formula	symmetry	system	theory	remark	result
CdZnTe2	Aem2	-	bond-order (force field)	-	relative energy vs. I-42d ordering 3.248 meV atom⁻¹
Rb2ScAlF4Cl4	I4/mmm	-	DSH	-	calculated band gap 8.9 eV
Sr3RuFe2O9	P-3m1	-	PET-OMat-S (machine-learned potential)	-	volume 12 A^3/atom
CrTlF6	R-3	using the MoTlF6 cell parameters	r2SCAN	doubtful	isotropic shear modulus μ (Hill approximation) 32.15 GPa; isotropic Young's modulus in the Voigt–Reuss–Hill (VRH) scheme 75.18 GPa; elastic modulus C11 66.77 GPa; elastic modulus C12 7.23 GPa; elastic modulus C13 27.57 GPa; elastic modulus C33 100.0 GPa